{"formula": "nickel(II) oxide (NiO)", "case": "two-dimensional crystal, uniaxially strained in-plane by +0.8%, normal to a shortest lattice vector", "xc": "GGA-PBE", "mean distance to the nearest neighbour [Å]": 1.922, "height between the outermost atoms [Å]": 0.000, "shortest distance from O to its first shell of neighbours [Å]": 1.922, "longest distance from O to its first shell of neighbours [Å]": 1.922, "transverse strain in the plane [%]": -0.420}
{"formula": "V3WO8", "sg": "Pmmm", "case": "applied [010]–[001] shear of +4.5%", "xc": "GGA-PBE", "mean distance to the nearest neighbour [Å]": 1.946, "shortest distance from W to its first shell of neighbours [Å]": 1.927, "longest distance from W to its first shell of neighbours [Å]": 1.996}
{"formula": "V2SeS", "sg": "C2/m", "case": "-2.25% uniaxial strain along [010], other dimensions held", "xc": "GGA-PBEsol", "mean distance to the nearest neighbour [Å]": 2.347, "shortest distance from V to its first shell of neighbours [Å]": 2.274, "longest distance from V to its first shell of neighbours [Å]": 2.743}
{"formula": "Ni7PdGe4Si4", "sg": "Pm", "case": "uniaxial ε_[001] = +1.6%, ε⊥ = 0", "xc": "r²SCAN", "mean distance to the nearest neighbour [Å]": 2.312, "shortest distance from Si to its first shell of neighbours [Å]": 2.253, "longest distance from Si to its first shell of neighbours [Å]": 2.838}
{"formula": "gallium arsenide (GaAs)", "case": "two-dimensional crystal", "xc": "GGA-PBE", "mean distance to the nearest neighbour [Å]": 2.369, "height between the outermost atoms [Å]": 0.000, "lattice constant a [Å]": 4.103, "mean distance from the As site to its 3 nearest neighbours [Å]": 2.369}
{"formula": "In2Al2P3As", "sg": "Pmm2", "case": "on the lattice of In2Ga2P3As", "xc": "GGA-PBEsol", "mean distance to the nearest neighbour [Å]": 2.428, "mean distance from the Al site to its 4 nearest neighbours [Å]": 2.404}
{"formula": "rock-salt SnSe", "sg": "Fm-3m", "case": "+1.5% uniaxial strain along [001], other dimensions held", "xc": "GGA-PBEsol", "mean distance to the nearest neighbour [Å]": 2.969, "shortest distance from Sn to its first shell of neighbours [Å]": 2.969, "longest distance from Sn to its first shell of neighbours [Å]": 3.013}
{"formula": "BaSb2", "sg": "P2_1/m", "case": "uniaxial ε_[001] = +2.4%, ε⊥ = 0", "xc": "GGA-PBEsol", "mean distance to the nearest neighbour [Å]": 3.122, "shortest distance from Sb to its first shell of neighbours [Å]": 2.910, "longest distance from Sb to its first shell of neighbours [Å]": 2.937}
{"formula": "Mo2WS6", "case": "two-dimensional crystal, biaxially strained in plane by +0.8%", "xc": "GGA-PBEsol", "mean distance to the nearest neighbour [Å]": 2.397, "height between the outermost atoms [Å]": 3.109, "shortest distance from Mo to its first shell of neighbours [Å]": 2.395, "longest distance from Mo to its first shell of neighbours [Å]": 2.406}
{"formula": "Bi6GaIn5", "sg": "P-4m2", "case": "under biaxial strain of +1.5% in the (100) plane, other dimensions fixed", "xc": "GGA-PBEsol", "mean distance to the nearest neighbour [Å]": 3.086, "shortest distance from Ga to its first shell of neighbours [Å]": 3.039, "longest distance from Ga to its first shell of neighbours [Å]": 3.059}
{"formula": "Ni8Ge3Si5", "sg": "Pm", "case": "-2.25% biaxial strain in the (001) plane, other dimensions held", "xc": "GGA-PBEsol", "mean distance to the nearest neighbour [Å]": 2.257, "shortest distance from Si to its first shell of neighbours [Å]": 2.234, "longest distance from Si to its first shell of neighbours [Å]": 2.655}
{"formula": "Al3Cu2Ag", "sg": "P2/m", "case": "applied [100]–[010] shear of +0.75%", "xc": "r²SCAN", "mean distance to the nearest neighbour [Å]": 2.606, "shortest distance from Ag to its first shell of neighbours [Å]": 2.643, "longest distance from Ag to its first shell of neighbours [Å]": 2.838}
{"formula": "Co2MoTa", "sg": "Cmmm", "case": "applied [001]–[100] shear of +2.4%", "xc": "GGA-PBEsol", "mean distance to the nearest neighbour [Å]": 2.607, "shortest distance from Ta to its first shell of neighbours [Å]": 2.607, "longest distance from Ta to its first shell of neighbours [Å]": 2.693}
{"formula": "ZrHfS4", "case": "two-dimensional crystal, biaxially strained in plane by +1.5%", "xc": "r²SCAN", "mean distance to the nearest neighbour [Å]": 2.560, "height between the outermost atoms [Å]": 2.838, "shortest distance from Zr to its first shell of neighbours [Å]": 2.577, "longest distance from Zr to its first shell of neighbours [Å]": 2.586}
{"formula": "MoSeTe", "case": "sheet, +1.5% uniaxial strain along a shortest lattice vector", "xc": "GGA-PBE", "mean distance to the nearest neighbour [Å]": 2.607, "height between the outermost atoms [Å]": 3.464, "shortest distance from Se to its first shell of neighbours [Å]": 2.554, "longest distance from Se to its first shell of neighbours [Å]": 2.566, "transverse strain in the plane [%]": -0.343}
{"formula": "Hf3Ti2N5", "sg": "R-3m", "case": "+2% uniaxial strain along [0001], other dimensions held", "xc": "GGA-PBEsol", "mean distance to the nearest neighbour [Å]": 2.196, "shortest distance from N to its first shell of neighbours [Å]": 2.169, "longest distance from N to its first shell of neighbours [Å]": 2.254}